First-principles data

1. orthorhombic NbMoGe2 (#44): HSE06 formation energy per atom -0.12 eV/atom
2. tetragonal MgLaSn (#129): rSCAN (remark: doubtful: it includes the strain energy of another functional's geometry) formation energy per atom -0.67 eV/atom
3. orthorhombic Ta3Mo (#65): HSE06 (remark: doubtful: it includes the strain energy of another functional's geometry) formation energy per atom -0.10 eV/atom
4. rhombohedral CdTiN2 (#166): RPA@r2SCAN formation energy per atom -0.63 eV/atom
5. tetragonal Ba3TiSe5 (#140): MACE-MPA-0+D3(BJ) (machine-learned potential) formation energy per atom -1.78 eV/atom
6. monoclinic MgZnSSe (#9): LDA formation energy per atom -1.04 eV/atom
7. ZrNbCSi (P-3m1): r2SCAN formation energy per atom -0.74 eV/atom
8. tetragonal HfIr5Al4 (#123): HSE06 formation energy per atom -1.17 eV/atom
9. hexagonal Ta4InC2P (#187): HSE06 formation energy per atom -0.71 eV/atom
10. monoclinic Ba4AsSe2F (#10): PBEsol formation energy per atom -2.01 eV/atom
11. tetragonal CdPbAs2 (#115): r2SCAN formation energy per atom -0.06 eV/atom
12. HfZr2Ti3Al6 (C2/m): HSE06 formation energy per atom -0.44 eV/atom